| crystal | symmetry | system | method | remark | result |
|---|---|---|---|---|---|
| gas-phase reaction InH2Cl → InH + HCl | - | - | CCSD(T)//PBE0-D3(BJ) | not checked against measurements | activation enthalpy at 298 K (one step) 180.7 kJ/mol |
| interstitial Ru in amorphous Ta3N5 | - | mean over cells' lowest sites | HSE06 on r²SCAN geometries | not checked against measurements; a learned potential made the glass; charge or spin leaves the guest in some cells | transition level above valence band (+2/+1) 1.82 eV; transition level above valence band (+1/0) 1.94 eV |
| intermetallic Zr9Ni11 | I4/m | r2SCAN structure | r²SCAN + Boltzmann transport with a constant relaxation time | this method missed its lab check on Hall coefficients for a constant mean free path | ordinary weak-field Hall coefficient at 295 K (negative if electron-like) (field along a) 2.47 ×10⁻¹⁰ m³/C; ordinary weak-field Hall coefficient at 295 K (negative if electron-like) (field along c) 8.04 ×10⁻¹⁰ m³/C; ordinary weak-field Hall coefficient at 295 K (negative if electron-like) (averaged over directions) 4.33 ×10⁻¹⁰ m³/C |
| isolated neutral F–Mn diatomic system | - | lowest electronic state found, positive if the Mn end is positive | scalar-relativistic r²SCAN | - | dipole moment (1.5 Å apart) -0.18 D |